First-principles data

optB88-vdW//rev-vdW-DF2 gives CH3CHNHCH3* → CH3CNHCH3* + H* on Ir(111) (remark: not checked against measurements) a reaction energy (each species adsorbed separately) of -0.16 eV.

RPBE//rev-vdW-DF2 gives the reaction MoCl5* + BH2* → MoCl4* + BH2Cl* on Mo(321) (remark: this method puts whole depositions too far uphill) a reaction energy (each species adsorbed separately) of 0.19 eV.

optB88-vdW//r2SCAN+rVV10 predicts that the reaction Hf(NMe2)4 → Hf(NMe2)3* + NMe2* (Hf(NMe2)4 = tetrakis(dimethylamido)hafnium) at a full inhibitor layer of pyridine (bound by pyridine → C5H4N* + ½ H2; 4.7 per nm²) on bare tungsten(110) (supercell area of 1.48 nm²) (remark: not checked against measurements; the inhibitors move aside, over an unknown barrier) has a reaction energy (from the separated reactants to the adsorbed products) of 1.49 eV.

ωB97M-V//r2SCAN+rVV10 predicts that the reaction O-H* + Hf(NMe2)4 → O-Hf(NMe2)3* + HNMe2 (Hf(NMe2)4 = tetrakis(dimethylamido)hafnium) at a full inhibitor layer of 1,2,4-triazole (bound by triazole + OH* → C2H2N3* + H2O; 3.4 per nm²), less one molecule per cell, on amorphous SiO2 with 4.1 OH/nm² (supercell area of 1.45 nm²) (remark: not checked against measurements; one patch of a glass that a learned potential made; the slab has a lower form) has a reaction energy (from the separated reactants to the adsorbed products) of -1.90 eV and a reaction energy (from the separated reactants to the separated products) of -1.39 eV.

r2SCAN+rVV10//rev-vdW-DF2 gives conversion of the ring species cyclo[CH2CH2CH2CH2CH2]* to cyclo[CH2CH2CH2CH2CH]* with release of H* onto Rh(211) (remark: not checked against measurements; the slab's lower magnetic state isn't used) a reaction energy (each species adsorbed separately) of -0.57 eV.

ωB97M-V//r2SCAN+rVV10 gives the reaction O-H* + HfCp2Cl2 → O-Hf(C5H5)2Cl* + HCl (HfCp2Cl2 = dichlorobis(cyclopentadienyl)hafnium) on amorphous WO3 with 4.1 × 10¹⁴ OH/cm² (model of W native oxide) (supercell area of 1.46 nm²) (remark: not checked against measurements; a structure isn't fully relaxed; one patch of a glass that a learned potential made) a reaction energy (from the separated reactants to the adsorbed products) of -0.79 eV, a reaction energy (from the separated reactants to the separated products) of -0.36 eV and a desorption energy of the gaseous product of 0.43 eV.

r2SCAN+rVV10//rev-vdW-DF2 gives the reaction CH3CH(CH)OH* → CH3CH(C)OH* + H* on Co(0001) (remark: not checked against measurements) a reaction energy (each species adsorbed separately) of -0.12 eV.

r2SCAN+rVV10//rev-vdW-DF2 gives the formation of CH* and H* from CH2* on the Mo/N-terminated β-Mo2N(001) slab (remark: not checked against measurements) a reaction energy (each species adsorbed separately) of -0.54 eV.

optB88-vdW//r2SCAN+rVV10 gives the reaction OctSH → C8H17S* + H* (by S-H scission; OctSH = 1-octanethiol) on bare copper(111) (supercell area of 1.48 nm²) (remark: not checked against measurements) a reaction energy (from the separated reactants to the adsorbed products, with the surface annealed) of -1.88 eV.

rev-vdW-DF2//r2SCAN+rVV10 gives the reaction O-H* + O-Hf(NEtMe)3* → (O)2Hf(NEtMe)2* + HNEtMe (later ligand exchange; following O-H* + Hf(NEtMe)4 → O-Hf(NEtMe)3* + HNEtMe; the grafted Hf is bonded to two O of the surface) on hydroxylated m-HfO2(-111) with 2.3 terminal and 2.3 bridging OH groups per nm² (surface supercell of 1.31 nm²) (remark: not checked against measurements) a reaction energy (to the separated products) of 1.32 eV, a reaction energy (to the separated products, at the best site found) of 0.78 eV, a reaction energy (to the adsorbed products, before desorption) of 0.56 eV and a desorption energy of the gaseous product of 0.76 eV.

HSE06-D3(BJ)//r2SCAN+rVV10 predicts that the reaction [C5HF6O2]* + Hf(NMe2)4 → NMe2* + [C5HF6O2]Hf(NMe2)3 (Hf(NMe2)4 = tetrakis(dimethylamido)hafnium) at a full inhibitor layer of hexafluoroacetylacetone (enol) (bound by Hhfac + NH2* → C5HO2F6* + NH3; 1.7 per nm²), less one molecule per cell, on a-Si3N4 surface bearing 4.3 NH2 groups and 4.3 NH groups per nm² (supercell area of 1.16 nm²) (remark: not checked against measurements; its edge-sharing tetrahedra may be unusually reactive; one patch of a glass that a learned potential made; the slab has a lower form) has a reaction energy (from the separated reactants to the adsorbed products) of -1.89 eV and a reaction energy (from the separated reactants to the separated products) of -0.88 eV.

RPBE//r2SCAN+rVV10 predicts that the etch step (*Ge)2(*GeF)SiF + F(g) → (*Ge)2SiF2 + *GeF• (F• breaking the Si-Ge dimer bond, from the Si side) on Si0.5Ge0.5(100)-(2×1) with its dimer atoms each bearing one F (1.22 nm² cell, Si site starting with one 1.59 Å bond to F and 2.38, 2.39 and 2.46 Å bonds to Ge) (remark: not checked against measurements; one random arrangement of the alloy) has a reaction energy (from the separated reactants to the product) of -3.91 eV.